Calculated properties

MACE-MPA-0 (machine-learned potential) run on Ga2AlBi3 (I-4m2, no. 119) finished: formation energy = 0.03 eV/atom
LAK run on Sc2InAl3N6 (P31m, no. 157) (remark: doubtful: it includes the strain energy of another functional's geometry) finished: formation energy = -1.32 eV/atom
r2SCAN run on PtPdGeSi(110) (Pmc21, no. 26), 9.3 Å thick film finished: work function = 4.89 eV
LDA run on Ga6TeSe5, 2D form (remark: doubtful) finished: electron affinity = 3.89 eV
HSE06@PBE run on silicon nitride, (0001) surface slab, around 7 angstroms thick, outermost nitrogen swapped out for phosphorus finished: calculated smallest direct gap = 3.080 eV
PBE+D3 run on rock salt indium nitride(001), 4.7 Å thick film (remark: doubtful) finished: density of states within about 0.2 eV of the Fermi level = 0.118 states/eV per atom
PBEsol run on AuCu3Sn4(10-10) (P-3m1, no. 164), 3.7 Å thick film finished: density of states within about 0.2 eV of the Fermi level = 0.520 states/eV per atom
RPBE run on CdZn2S3(100) (I-4m2, no. 119), 5.9 Å thick film finished: ionization potential = 5.82 eV